DFT results

When Tl2AuBr5 [C2/m] is calculated with r2SCAN+rVV10, the closest Au–Br contact distance is 2.46 Å and the closest Tl–Br contact distance is 3.15 Å.

We ran r²SCAN on Na2TlIn6 [R-3m] and found that its nearest-neighbour spacing d(In–In) is 2.97 Å, its closest Na–In contact distance is 3.43 Å and its closest Na–Tl contact distance is 3.45 Å.

When KLiO6P2 [P21/c] is calculated with r²SCAN, the closest P–O contact distance is 1.48 Å, the closest Li–O contact distance is 1.89 Å and the closest K–O contact distance is 2.67 Å.

When C12H8O4 [P-1] is calculated with r2SCAN+rVV10, the closest H–O contact distance is 1.02 Å, the closest C–H contact distance is 1.08 Å, the closest C–O contact distance is 1.24 Å and the nearest-neighbour spacing d(C–C) is 1.37 Å.

We ran r²SCAN on CoCuP2Sr2 [P-6m2] and found that its closest Co–P contact distance is 2.35 Å, its closest Cu–P contact distance is 2.35 Å and its closest Sr–Cu contact distance is 3.18 Å.

We ran r²SCAN on Al4YZr [F-43m] and found that its nearest-neighbour spacing d(Al–Al) is 2.71 Å, its closest Y–Al contact distance is 3.18 Å and its closest Zr–Al contact distance is 3.18 Å.

When AgPt(SO4)2 [C2/m] is calculated with r²SCAN, the closest S–O contact distance is 1.44 Å, the closest Pt–O contact distance is 2.04 Å and the closest Ag–O contact distance is 2.46 Å.

We ran r2SCAN+rVV10 on MnPaRbSe3 [Cmcm] and found that its closest Mn–Se contact distance is 2.50 Å, its closest Pa–Se contact distance is 2.86 Å and its closest Rb–Se contact distance is 3.42 Å.

We ran r2SCAN+rVV10 on Cs2KTlBr6 [Fm-3m] and found that its closest Tl–Br contact distance is 2.73 Å, its closest K–Br contact distance is 3.05 Å and its closest Cs–Br contact distance is 4.09 Å.

When RhTa3Ti2 [C2/m] is calculated with r²SCAN, the closest Ti–Rh contact distance is 2.68 Å, the closest Ta–Rh contact distance is 2.76 Å and the nearest-neighbour spacing d(Ta–Ta) is 2.77 Å.

When ordered TaW0.2Mo0.8 [P4/mmm] is calculated with r²SCAN, the closest Ta–Mo contact distance is 2.78 Å and the closest Ta–W contact distance is 2.79 Å.

When Ba3Ag2Zn2 [Immm] is calculated with r²SCAN, the nearest-neighbour spacing d(Zn–Zn) is 2.59 Å, the closest Ag–Zn contact distance is 2.77 Å, the closest Ba–Zn contact distance is 3.40 Å and the closest Ba–Ag contact distance is 3.50 Å.

When BiH2ILa2 [P-3m1] is calculated with r²SCAN, the closest La–H contact distance is 2.49 Å, the closest La–Bi contact distance is 3.25 Å and the closest H–I contact distance is 3.35 Å.

We ran r²SCAN on CaCuLaSn [F-43m] and found that its closest Ca–Cu contact distance is 3.27 Å, its closest Ca–Sn contact distance is 3.27 Å and its closest La–Cu contact distance is 3.27 Å.

We ran r2SCAN+rVV10 on Cs2PdRh2S4 [Fmmm] and found that its closest Rh–S contact distance is 2.33 Å, its closest Pd–S contact distance is 2.35 Å and its closest Cs–S contact distance is 3.59 Å.

When F2O3Pt2 [P-1] is calculated with r²SCAN, the closest Pt–O contact distance is 1.93 Å and the closest Pt–F contact distance is 2.01 Å.

We ran r²SCAN on SrIn2Sn3 [C2/c] and found that its nearest-neighbour spacing d(Sn–Sn) is 3.01 Å, its nearest-neighbour spacing d(In–In) is 3.12 Å and its closest Sr–Sn contact distance is 3.46 Å.

We ran r²SCAN on Sc4Fe3In16 [P4/mmm] and found that its closest Fe–In contact distance is 2.52 Å, its nearest-neighbour spacing d(In–In) is 2.93 Å and its closest Sc–In contact distance is 3.19 Å.

We ran r2SCAN+rVV10 on ClS3Tl [P-1] and found that its nearest-neighbour spacing d(S–S) is 2.06 Å and its closest Tl–Cl contact distance is 2.91 Å.

When Cl6LiPbPu [P-31c] is calculated with r2SCAN+U, the closest Li–Cl contact distance is 2.59 Å, the closest Pu–Cl contact distance is 2.73 Å and the closest Pb–Cl contact distance is 2.91 Å.

We ran r²SCAN on YNiZnGe2 [I-4m2] and found that its closest Ni–Ge contact distance is 2.43 Å, its closest Zn–Ge contact distance is 2.43 Å and its closest Y–Ge contact distance is 3.09 Å.

When niobium triiodide [C2/m] is calculated with r2SCAN+rVV10, the closest Nb–I contact distance is 2.82 Å.

We ran r2SCAN+rVV10 on CdCl6K2Tl2 [C2/m] and found that its closest Cd–Cl contact distance is 2.65 Å, its closest K–Cl contact distance is 3.07 Å and its closest Tl–Cl contact distance is 3.11 Å.

When Ag2Pt2S6U [C2/m] is calculated with r²SCAN, the closest Pt–S contact distance is 2.35 Å, the closest Ag–S contact distance is 2.51 Å and the closest U–S contact distance is 2.54 Å.

We ran r²SCAN on Zr2CuAu3Al2 [P3m1] and found that its closest Cu–Al contact distance is 2.59 Å, its closest Au–Al contact distance is 2.65 Å, its closest Zr–Au contact distance is 2.78 Å and its closest Zr–Cu contact distance is 2.83 Å.

We ran r²SCAN on F10Sr4Yb [I4/mmm] and found that its closest Yb–F contact distance is 2.44 Å and its closest Sr–F contact distance is 2.50 Å.

We ran r2SCAN+U on Mn6O12Sb [R-3] and found that its closest Mn–O contact distance is 1.89 Å and its closest Sb–O contact distance is 1.96 Å.

We ran r²SCAN on Ag4F6Mg [P4/mnc] and found that its closest Mg–F contact distance is 1.95 Å and its closest Ag–F contact distance is 2.45 Å.

When Co2O6SbZn [P1] is calculated with r2SCAN+U, the closest Co–O contact distance is 1.93 Å, the closest Sb–O contact distance is 1.95 Å and the closest Zn–O contact distance is 1.98 Å.

When HfTi3As2 [I4mm] is calculated with r²SCAN, the nearest-neighbour spacing d(Ti–Ti) is 2.62 Å, the closest Ti–As contact distance is 2.66 Å and the closest Hf–As contact distance is 2.69 Å.

We ran r²SCAN on BaCa2Y [P4/mmm] and found that its closest Ca–Y contact distance is 3.65 Å and its closest Ba–Ca contact distance is 4.14 Å.

We ran r2SCAN+rVV10 on Cl3LiNaTl [P21/m] and found that its closest Li–Cl contact distance is 2.31 Å, its closest Na–Cl contact distance is 2.72 Å and its closest Tl–Cl contact distance is 3.07 Å.